First-principles data

Al₅As₄In₂P₃ (No. 160), Sn atom occupying a P lattice site (next to 4 Al), 1-in-9 replacement | r2SCAN meta-GGA | substitution energy 2.8 eV
Cs₂GaLi₃O₄ (No. 72), Mn atom occupying a Li lattice site (site 2 of 2), 1-in-12 replacement | HSE06 hybrid DFT (remark: doubtful: it includes the strain energy of another functional's geometry) | substitution energy 3.1 eV
O₄Sc₂Sr (No. 227), Hg atom occupying a Sc lattice site, 1-in-8 replacement | r2SCAN meta-GGA | substitution energy 9.8 eV
Al₂Ru (No. 139), Be atom occupying an Al lattice site, 1-in-18 replacement | HSE06 hybrid DFT (remark: doubtful: it includes the strain energy of another functional's geometry) | substitution energy 1.0 eV